(11-22) hexagonal La5Ge3 surface (P6_3/mcm)
functional: r²SCAN
γ_surf: 0.83 J/m²

Cs8Hf2Zr2Ti11GeO35Te (P1)
functional: G0W0 with spin-orbit coupling
calculated band gap: 5.06 eV